Calculated properties

Task: estimate the HSE06 result for an O atom (bonded to 2 Si at 1.62 Å with an angle of 148°; 2.4 Å from the defect's centre; 5.5 Å into the amorphous SiO2 from the other interface) at an O vacancy (charge 0; 4.5 Å into the amorphous SiO2 from the interface) in a stack of SiO2 on Si0.75Ge0.25(001) strained to Si (remark: one small model of the interface; the alloy is an ordered stand-in).
Answer: ground-state intrinsic atomic orbital charge q_IAO of O -0.92 e

Task: estimate the HSE06 result for an O atom (bonded to 2 Si at 1.64 to 1.65 Å with an angle of 113°; 3.2 Å from the defect's centre; 5.2 Å into the amorphous SiO2 from the interface) at an O vacancy with added H (charge +1; 5.7 Å into the amorphous SiO2 from the interface) in a stack of amorphous SiO2 on amorphous InGaZnO4 (model 2) (remark: one small model of the interface).
Answer: ground-state intrinsic atomic orbital charge q_IAO of O -0.91 e

Task: estimate the HSE06 result for an O atom (bonded to 2 Si at 1.63 to 1.65 Å with an angle of 124°; 3.1 Å from the defect's centre; 0.3 Å into the amorphous SiO2 from the interface) at interstitial H (charge -1; 1.2 Å into the amorphous SiO2 from the interface) in a stack of SiO2 on 4H-SiC(1-100) (remark: one small model of the interface; its carriers may lie in a trap of the stack's own; atoms move off their sites; the H stays a proton, with its electrons on the stack's own atoms).
Answer: ground-state intrinsic atomic orbital charge q_IAO of O -0.88 e

Q: What does HSE06 give for an O atom (bonded to 2 Si at 1.62 to 1.69 Å with an angle of 141°; 3.4 Å from the defect's centre; 1.0 Å into the amorphous SiO2 from the Si0.5Ge0.5/SiO2 interface at the channel's upper face) at a Si dangling bond (backed by two Si and one Ge) (charge -1; 0.2 Å into the Si0.5Ge0.5 from the Si0.5Ge0.5/SiO2 interface at the channel's upper face) in a stack of HfO2/SiO2/Si0.5Ge0.5(001) (channel strained to Si) (remark: one small model of the interface; the alloy is an ordered stand-in)?
A: The ground-state intrinsic atomic orbital charge q_IAO of O is -0.90 e.

Q: What does HSE06 give for an O atom (bonded to 2 Si at 1.61 to 1.64 Å with an angle of 128°; 3.8 Å from the defect's centre; 0.9 Å into the amorphous SiO2 from the Si0.75Ge0.25/SiO2 interface at the channel's upper face) at P on Si's site with added H (charge 0; 1.9 Å into the Si0.75Ge0.25 from the Si0.75Ge0.25/SiO2 interface at the channel's upper face) in a stack of HfO2/SiO2 on Si0.75Ge0.25(001) strained to Si (remark: one small model of the interface; the alloy is an ordered stand-in)?
A: The ground-state intrinsic atomic orbital charge q_IAO of O is -0.91 e.

Task: estimate the HSE06 result for an O atom (bonded to 4 Hf at 2.14 to 2.27 Å; 2.4 Å from the defect's centre; 5.1 Å into the monoclinic HfO2 from the interface) at an O vacancy (charge 0; 5.9 Å into the monoclinic HfO2 from the interface) in a stack of monoclinic HfO2(001) on amorphous SiO2 (remark: one small model of the interface).
Answer: ground-state intrinsic atomic orbital charge q_IAO of O -0.78 e

Q: What does HSE06 give for an O atom (bonded to 2 Si at 1.62 to 1.68 Å with an angle of 161°; 3.4 Å from the defect's centre; 1.8 Å into the amorphous SiO2 from the interface) at a Ge dangling bond (backed by two Ge and one Si) (charge -1; 0.1 Å into the Si0.25Ge0.75 from the interface) in a stack of SiO2/relaxed Si0.25Ge0.75(001) (remark: one small model of the interface; the alloy is an ordered stand-in)?
A: The ground-state intrinsic atomic orbital charge q_IAO of O is -0.91 e.

Q: What does HSE06 give for an O atom (bonded to 3 Al at 1.77 to 1.94 Å; 5.1 Å from the defect's centre; 2.7 Å into the amorphous Al2O3 from the interface) at an O vacancy (charge 0; 4.3 Å into the amorphous Al2O3 from the interface) in a stack of Si(001) with an overlayer of Al2O3 (remark: one small model of the interface)?
A: The ground-state intrinsic atomic orbital charge q_IAO of O is -0.90 e.

Task: estimate the HSE06 result for an O atom (bonded to 1 H at 0.98 Å and 2 In at 2.11 to 2.20 Å; bonded to the added H; 4.1 Å into the amorphous InGaZnO4 from the interface) at C on O's site with added H (charge +7; 2.8 Å into the amorphous InGaZnO4 from the interface) in a stack of a-Al2O3-coated a-InGaZnO4 (remark: one small model of the interface; includes a wider rearrangement of the stack; an unsure alignment; atoms move off their sites).
Answer: ground-state intrinsic atomic orbital charge q_IAO of O -0.77 e

Task: estimate the HSE06 result for an O atom (bonded to 1 Al at 1.81 Å and 2 Ga at 1.91 Å; 1.9 Å from the defect's centre; 0.3 Å into the amorphous Al2O3 from the interface) at a Ga dangling bond (backed by two As and one O) (charge 0; spin moment 1 μB; 0.5 Å into the GaAs from the interface) in a stack of Al2O3 on the Ga-terminated GaAs(001) surface (remark: one small model of the interface).
Answer: ground-state intrinsic atomic orbital charge q_IAO of O -0.80 e

Q: What does HSE06 give for an O atom (bonded to 3 Al at 1.81 to 1.83 Å; 2.6 Å from the defect's centre; 2.3 Å into the amorphous Al2O3 from the interface) at an O vacancy (charge +2; at the interface) in a stack of orthorhombic Hf0.5Zr0.5O2(100) on amorphous Al2O3 (remark: one small model of the interface; the alloy is an ordered stand-in)?
A: The ground-state intrinsic atomic orbital charge q_IAO of O is -0.88 e.

Task: estimate the HSE06 result for an O atom (bonded to 3 Hf at 2.02 to 2.08 Å; 2.7 Å from the defect's centre; 3.5 Å into the amorphous HfO2 from the interface) at an O vacancy (charge +2; 5.3 Å into the amorphous HfO2 from the interface) in a stack of Si(001) with an overlayer of HfO2 (remark: one small model of the interface; includes a wider rearrangement of the stack; atoms move off their sites; the defect has rebonded away from its first site).
Answer: ground-state intrinsic atomic orbital charge q_IAO of O -0.73 e